B₂Zr, (11-20) film, approx. thickness 8 Å, Sc instead of the outermost Zr by GGA-PBEsol -> avg. NN distance rNN 1.979 Å, vertical distance between the top and bottom atoms 6.460 Å, first-neighbor distance from a substitutional site to the film's host atoms 2.553 Å
AgAu(112̄0) (space group R3̄m), slab thickness = 7.2 Å by GGA-PBEsol -> avg. NN distance rNN 2.801 Å, distance between the top and bottom atomic planes of the slab 5.693 Å, shortest interatomic distance 2.778 Å
GaInPSb(112̄0) (space group R3m), slab thickness = 8.4 Å by GGA-PBEsol -> avg. NN distance rNN 2.498 Å, distance between the top and bottom atomic planes of the slab 7.657 Å, shortest interatomic distance 2.367 Å
Si₄TaTi(010) (space group Amm2), slab thickness = 5.3 Å by GGA-PBE -> avg. NN distance rNN 2.496 Å, distance between the top and bottom atomic planes of the slab 3.840 Å, shortest interatomic distance 2.377 Å
GeRh₂Si(100) (space group Pmn2₁), slab thickness = 4.8 Å by GGA-PBE -> avg. NN distance rNN 2.402 Å, distance between the top and bottom atomic planes of the slab 3.235 Å, shortest interatomic distance 2.362 Å
HfLi₂O₃(100) (space group C2/m), slab thickness = 14.0 Å by LDA -> avg. NN distance rNN 1.972 Å, distance between the top and bottom atomic planes of the slab 12.03 Å, shortest interatomic distance 1.871 Å
ZrMoP (space group P-62m), (10-10) surface, 6.0 Å film by GGA-PBEsol -> avg. NN distance rNN 2.548 Å, distance between the top and bottom atomic planes of the slab 4.489 Å, shortest interatomic distance 2.410 Å
Ir₃Nb, (111) film, approx. thickness 9 Å, Co instead of the outermost Ir by GGA-PBE -> avg. NN distance rNN 2.563 Å, vertical distance between the top and bottom atoms 6.474 Å
GeSeSnTe(010) (space group Cm), slab thickness = 4.2 Å by GGA-PBEsol -> avg. NN distance rNN 2.689 Å, distance between the top and bottom atomic planes of the slab 2.318 Å, shortest interatomic distance 2.552 Å
Al₅In(010) (space group C2/m), slab thickness = 9.1 Å by GGA-PBE -> avg. NN distance rNN 2.835 Å, distance between the top and bottom atomic planes of the slab 7.140 Å, shortest interatomic distance 2.814 Å
CuAl2-type NiTa₂(101), slab thickness = 9.6 Å by GGA-PBE -> avg. NN distance rNN 2.544 Å, distance between the top and bottom atomic planes of the slab 7.974 Å, shortest interatomic distance 2.435 Å
C54 Si₂Ti(100), slab thickness = 4.8 Å by GGA-PBEsol -> avg. NN distance rNN 2.448 Å, distance between the top and bottom atomic planes of the slab 3.452 Å, shortest interatomic distance 2.427 Å
MoPb₂(0001) (space group P6₄22), slab thickness = 12.6 Å by GGA-PBEsol (remark: doubtful: the cell's symmetry or starting geometry may have kept it from a lower structure) -> avg. NN distance rNN 2.838 Å, distance between the top and bottom atomic planes of the slab 10.50 Å, shortest interatomic distance 2.712 Å
InGaAs2 (space group R3m), (11-20) surface, 8.4 Å film by GGA-PBE -> avg. NN distance rNN 2.539 Å, distance between the top and bottom atomic planes of the slab 7.224 Å, shortest interatomic distance 2.459 Å
NiCu2 (space group Immm), (100) surface, 6.2 Å film by GGA-PBEsol -> avg. NN distance rNN 2.417 Å, distance between the top and bottom atomic planes of the slab 4.898 Å, shortest interatomic distance 2.344 Å
LaLu(112̄0) (space group P6̄m2), slab thickness = 10.6 Å by GGA-PBEsol -> avg. NN distance rNN 3.401 Å, distance between the top and bottom atomic planes of the slab 9.095 Å, shortest interatomic distance 3.374 Å